DFT results

When TaB₂ (101̄1) on top of SrNb₄O₆ (001) is calculated with r2SCAN+rVV10, the work of separation per unit area is 1.37 J m-2, the shortest interfacial contact distance is 2.34 Å and the Φ(film) − Φ(substrate) is 1.50 eV.
We ran r2SCAN+rVV10 on R-3m Tl2O(0001) on R-3m RbHoS2(0001) and found that its work of separation per unit area is 0.225 J m-2, its shortest interfacial contact distance is 3.61 Å and its interface dipole is 2.12 eV.